crystal; space group; method; absorptive part ε2 of the interband dielectric function averaged from 800 to 2500 nm
TaV₈W₃; P3m1, #156; r²SCAN; 41
SrLaTe2; R-3m; r²SCAN+rVV10; 3.2